First-principles data

1. rupture of the Si–N linkage upon H$_{2}$PO$_{4}$⁻ attack on Si(NHSiH$_{3}$)$_{2}$F–NHSiH$_{3}$ (a molecular model of silicon nitride) in aqueous media, with 3 extra explicit water molecules and 1 M etchant, via an associative route: ωB97M-V/SMD//B3LYP-D4 (remark: this method missed its lab check; the change with temperature is unreliable; ωB97M-V's Si-N barriers are far below those from measured etch rates) ΔG‡(80 °C, largest rise from reactants or any earlier minimum) 48.3 kJ mol⁻¹, log10 k (Eyring, per bond, k in s⁻¹, 80 °C, 1 M etchant) 5.7, ΔG‡(160 °C, largest rise from reactants or any earlier minimum) 65.1 kJ mol⁻¹, log10 k (Eyring, per bond, k in s⁻¹, 160 °C, 1 M etchant) 5.1
2. Ge-H oxidation of GeH(GeH$_{3}$)(OH)-H (Ge cluster model) by CH3COOOH(aq), etchant conc. 1 M, single-step oxidation, 3 added explicit H₂O: ωB97M-V/SMD//B3LYP-D4 (remark: this method missed its lab check; the change with temperature is unreliable; B3LYP-D4 and ωB97M-V disagree, so the saddle may be misplaced; probably too high, as this functional overestimates saddles with a long O-O bond; ωB97M-V's barriers for Ge and SiGe are far above those from measured etch rates) ΔG‡(80 °C, largest rise from reactants or any earlier minimum) 133.6 kJ mol⁻¹, log10 k (Eyring, per bond, k in s⁻¹, 80 °C, 1 M etchant) -6.9